bare Co(0001), surface Co atom (bonded to H and 9 Co; level with the adsorbate-free surface's top heavy atom; one of 3 alike) beside reacted HI (split into I (on Co) and H (on Co)), coverage 1.19 per nm² | RPBE ΔSCF on r²SCAN+rVV10 geometries (remark: its lab check passed, but had no case like this; its calibration, in a metal, may not carry over; other products may be lower; about the mean of a spin-split line) | EB(Co 2p3/2) (EF = 0, calibrated to one experimental line) 778.16 eV
clean W(110), Co atom (in C11H10Co2O5; bonded to 5 C and Co, and to W of the surface) of the adsorbed product of the step CCTBA → CO* + C11H10Co2O5* (CCTBA dissociates at its Co-C bond), at a coverage of 0.88/nm² | PBEsol ΔSCF on r²SCAN+rVV10 geometries (remark: its lab check passed, but had no case like this; its calibration, in a metal, may not carry over; the product may have lower forms; less sure for a transition metal in a compound) | EB(Co 2p3/2) (EF = 0, calibrated to one experimental line) 779.36 eV
Si-terminated bare CoSi2(111) surface (outermost trilayer Si-Co-Si), surface Co atom (bonded to 7 Si, and to Si of the adsorbate; 0.4 Å below the adsorbate-free surface's top heavy atom) beside reacted SiBr4 (split into Br2Si (on Co and Si) and 2 × Br (on Co and Si)), at a coverage of 0.91/nm² | RPBE ΔSCF on r²SCAN+rVV10 geometries (remark: its lab check passed, but had no case like this; its calibration, in a metal, may not carry over; other products may be lower) | EB(Co 2p3/2) (EF = 0, calibrated to one experimental line) 778.67 eV